Calculated properties

1. nickeline (NiAs) [P63/mmc]: r2SCAN density 7.88 g/cc, decomposition energy (negative if stable) 7 meV per atom, cohesive energy (E<sub>coh</sub>) 4.04 eV/atom, density of states at the Fermi level 0.46 per eV per atom; vs experimental value: density 7.78 g/cm³
2. SrNiIn<sub>4</sub> [#51]: r2SCAN density 7.02 g/cc, decomposition energy (negative if stable) 51 meV per atom, cohesive energy (E<sub>coh</sub>) 3.03 eV/atom, density of states at the Fermi level 0.39 per eV per atom
3. Tl2SrTe2 [R-3m]: r2SCAN+rVV10 density 6.93 g/cc, decomposition energy (negative if stable) 27 meV per atom, cohesive energy (E<sub>coh</sub>) 3.33 eV/atom
4. Mn<sub>2</sub>Co<sub>3</sub>Ga [#71]: r2SCAN density 8.62 g/cc, decomposition energy (negative if stable) 30 meV per atom, cohesive energy (E<sub>coh</sub>) 4.10 eV/atom, density of states at the Fermi level 0.80 per eV per atom
5. Sc<sub>2</sub>SbTe [#166]: r2SCAN+rVV10 density 5.59 g/cc, decomposition energy (negative if stable) 34 meV per atom, cohesive energy (E<sub>coh</sub>) 4.68 eV/atom, density of states at the Fermi level 0.52 per eV per atom
6. BaGa<sub>2</sub>As<sub>2</sub> [#14]: r2SCAN density 5.45 g/cc, decomposition energy (negative if stable) -29 meV per atom, cohesive energy (E<sub>coh</sub>) 3.50 eV/atom; vs experimental value: BaGa2As2 (phase not stated): density 5.53 g/cm³ (200 K, calculated from X-ray cell)
7. antifluorite dirubidium oxide: r2SCAN density 4.03 g/cc, decomposition energy (negative if stable) -129 meV per atom, cohesive energy (E<sub>coh</sub>) 2.50 eV/atom; vs experimental value: density 4 g/cm³, cohesive energy 2.58 eV per atom (heats of formation)
8. Ba<sub>2</sub>Zn<sub>2</sub>B<sub>6</sub>O<sub>13</sub> [#2]: r2SCAN+rVV10 density 4.15 g/cc, decomposition energy (negative if stable) 15 meV per atom, cohesive energy (E<sub>coh</sub>) 6.26 eV/atom
9. Er2PbC [P63/mmc]: r2SCAN density 10.44 g/cc, decomposition energy (negative if stable) -34 meV per atom, density of states at the Fermi level 0.41 per eV per atom
10. NbPdB [#62]: r2SCAN density 9.24 g/cc, decomposition energy (negative if stable) 206 meV per atom, cohesive energy (E<sub>coh</sub>) 6.00 eV/atom, density of states at the Fermi level 0.17 per eV per atom
11. La<sub>3</sub>Ru [#62]: r2SCAN density 6.90 g/cc, decomposition energy (negative if stable) 25 meV per atom, cohesive energy (E<sub>coh</sub>) 4.77 eV/atom, density of states at the Fermi level 1.04 per eV per atom
12. BaCu<sub>2</sub>Al<sub>3</sub> [#191]: r2SCAN+rVV10 density 5.04 g/cc, decomposition energy (negative if stable) 97 meV per atom, cohesive energy (E<sub>coh</sub>) 3.86 eV/atom, density of states at the Fermi level 0.33 per eV per atom
13. NdAgSn [#186]: r2SCAN+rVV10 density 8.23 g/cc, decomposition energy (negative if stable) -62 meV per atom, density of states at the Fermi level 0.13 per eV per atom
14. LiLa4AlO8 [Cmmm]: r2SCAN density 6.57 g/cc, decomposition energy (negative if stable) 9 meV per atom, cohesive energy (E<sub>coh</sub>) 6.59 eV/atom
15. MgTi<sub>3</sub>O [#63]: r2SCAN density 4.12 g/cc, decomposition energy (negative if stable) 153 meV per atom, cohesive energy (E<sub>coh</sub>) 4.79 eV/atom, density of states at the Fermi level 0.56 per eV per atom
16. Mg<sub>6</sub>AgIn<sub>3</sub> [#11]: r2SCAN density 4.60 g/cc, decomposition energy (negative if stable) 34 meV per atom, cohesive energy (E<sub>coh</sub>) 2.15 eV/atom, density of states at the Fermi level 0.37 per eV per atom